a-Si$_{3}$N$_{4}$ with 4.3 NH$_{2}$/nm² and 4.3 NH/nm², tricarbonyl(cycloheptatriene)molybdenum adsorbed, 1.16 nm² cell by r²SCAN+rVV10 (remark: one patch of a glass that a learned potential made; the slab has a lower form) → Δμ$_{z}$ of the cell on adsorption, with z along the outward normal and positive meaning positive end outward -0.39 e Å, zero-point correction to the adsorption energy, ΔE$_{ZPE}$ 0.02 eV, entropy change upon adsorption within the harmonic approximation, T = 250 °C, p = 1 bar -189 J/(mol K)
non-crystalline SiO$_{2}$ with 4.1 surface OH groups per square nanometer, 2,2,6,6-tetramethyl-3,5-heptanedione (enol) adsorbed, 1.45 nm² cell by r²SCAN+rVV10 (remark: one patch of a glass that a learned potential made; the slab has a lower form) → Δμ$_{z}$ of the cell on adsorption, with z along the outward normal and positive meaning positive end outward 0.16 e Å, zero-point correction to the adsorption energy, ΔE$_{ZPE}$ 0.06 eV, entropy change upon adsorption within the harmonic approximation, T = 250 °C, p = 1 bar -201 J/(mol K)
clean Ru(0001), benzenethiol adsorbed, 1.01 nm² cell by r²SCAN+rVV10 → Δμ$_{z}$ of the cell on adsorption, with z along the outward normal and positive meaning positive end outward 0.72 e Å, ΔΦ$_{ads}$ -1.33 eV, zero-point correction to the adsorption energy, ΔE$_{ZPE}$ -0.08 eV, entropy change upon adsorption within the harmonic approximation, T = 250 °C, p = 1 bar -218 J/(mol K)
bare TiN(100), butyltrihydroxysilane adsorbed, 1.16 nm² cell by r²SCAN+rVV10 → Δμ$_{z}$ of the cell on adsorption, with z along the outward normal and positive meaning positive end outward 0.02 e Å, ΔΦ$_{ads}$ -0.07 eV, zero-point correction to the adsorption energy, ΔE$_{ZPE}$ 0.11 eV, entropy change upon adsorption within the harmonic approximation, T = 250 °C, p = 1 bar -257 J/(mol K)
bare amorphous Al$_{2}$O$_{3}$ surface, MoCl5 adsorbed, 1.11 nm² cell by r²SCAN+rVV10 (remark: one patch of a glass that a learned potential made; the adsorbed molecule has a nearly broken bond) → Δμ$_{z}$ of the cell on adsorption, with z along the outward normal and positive meaning positive end outward -0.05 e Å, zero-point correction to the adsorption energy, ΔE$_{ZPE}$ 0.03 eV, entropy change upon adsorption within the harmonic approximation, T = 250 °C, p = 1 bar -193 J/(mol K)
non-crystalline HfO$_{2}$ with 6.7 surface OH groups per square nanometer, RuO4 adsorbed, 1.19 nm² cell by r²SCAN+rVV10 (remark: a structure isn't fully relaxed; one patch of a glass that a learned potential made) → Δμ$_{z}$ of the cell on adsorption, with z along the outward normal and positive meaning positive end outward -0.08 e Å, zero-point correction to the adsorption energy, ΔE$_{ZPE}$ 0.01 eV, entropy change upon adsorption within the harmonic approximation, T = 250 °C, p = 1 bar -149 J/(mol K)